DFT results

LaPt3Ga5 (space group Pnma) by DFT (r2SCAN) -> electron occupation of the 5d subshell per lanthanum atom 2.1, centroid of the occupied La 5d PDOS (EF = 0) -2.86 eV, electron occupation of the 4f subshell per lanthanum atom 0.2, centroid of the occupied La 4f PDOS (EF = 0) -2.04 eV, electron occupation of the 5d subshell per platinum atom 8.9, centroid of the occupied Pt 5d PDOS (EF = 0) -3.93 eV
Al₂Rh₁₃ (space group P1̄, triclinic) by DFT (r2SCAN) -> main component Vzz of the EFG tensor at Al 0.53 ×10²¹ V/m², (Vxx − Vyy)/Vzz at the Al site 0.64, magnitude of the Al quadrupole coupling constant 1.86 MHz, highest-frequency Al NQR line 0.523 MHz
CaPtZn (space group Pnma, orthorhombic) by DFT (r2SCAN) -> CIE 1976 lightness 80, color coordinate a* -5, CIELAB b* (+ yellow, − blue) 3, chroma C* 6
Bi₂Ti₈Zn (space group C2/m, monoclinic) by DFT (r2SCAN) -> stiffness matrix element C11 130 GPa, stiffness matrix element C12 88.7 GPa, stiffness matrix element C13 59.8 GPa, stiffness matrix element C22 127 GPa, stiffness matrix element C23 82.2 GPa, stiffness matrix element C33 163 GPa
Ge₃N₄ (space group P31c, trigonal) by DFT (r2SCAN) -> n-type DOS effective mass 0.26 m0, conduction band effective density of states Nc at 300 K 3.4e+18 cm^-3, gap to the next-higher conduction band 1.55 eV, hole effective mass 1.5 m0, valence-band density-of-states effective mass 6.0 m0, valence band effective density of states Nv at 300 K 3.7e+20 cm^-3
MgMn₂O₁₂V₄ (space group C2, monoclinic) by r²SCAN+U -> electron effective mass 14.00 m0
CoInSn₃ (space group C2/m, monoclinic) by DFT (r2SCAN) -> dNN(Co–Sn) 2.57 Å, dNN(Co–In) 2.63 Å
ordered Hg₀.₅Cd₀.₅Se (space group Cm, monoclinic) by r²SCAN+rVV10 -> B/G ratio 4.10, longitudinal acoustic velocity 3.22 km/s, sound velocity vT (shear mode) 1.38 km/s, Debye velocity 1.56 km/s, T_Debye 152 K, minimum lattice thermal conductivity 0.36 W/m-K
BaGa2Po4 (space group I422) by r²SCAN+rVV10 -> conduction-band effective mass parallel to the ab plane 0.19 m0, effective mass of electrons along the crystallographic c axis 0.21 m0
Cd2PaNpO8 (space group Cmmm) by DFT (r2SCAN) -> dNN(Np–O) 1.92 Å, dNN(Pa–O) 2.01 Å, dNN(Cd–O) 2.27 Å
Ir₂TiZn (space group Fm3̄m, cubic) by DFT (r2SCAN) -> K0 250 GPa
Ag₈CuZn₂ (space group C2/m, monoclinic) by DFT (r2SCAN) -> plasma frequency 8.08 eV, root-mean-square Fermi velocity 12.3 ×10⁵ m/s, interconnect figure of merit ρλ 9.63 ×10⁻¹⁶ Ω m², minimum unscreened plasma frequency 7.70 eV, ωp,max 8.30 eV, ρ × λ (best axis) 9.15 ×10⁻¹⁶ Ω m²
FeNNi₂Rh (space group P4/mmm, tetragonal) by DFT (r2SCAN) -> local magnetic moment on Fe 2.86 μB, local magnetic moment on Ni 0.57 μB, local magnetic moment on Rh 1.00 μB
Se₃Th (space group P2₁/m, monoclinic) by r²SCAN+rVV10 -> avg. Bader charge (Th) 2.21 e, avg. Bader charge (Se) -0.74 e
BaGaIrNi (space group R3m, rhombohedral) by DFT (r2SCAN) -> avg. Bader charge (Ba) 1.25 e, avg. Bader charge (Ni) -0.19 e, avg. Bader charge (Ir) -1.23 e, avg. Bader charge (Ga) 0.17 e
AsFRa (space group Cmcm, orthorhombic) by r²SCAN+rVV10 -> imaginary part of the interband dielectric function at 3 eV 1.1, imaginary part of the interband dielectric function at 5 eV 6.0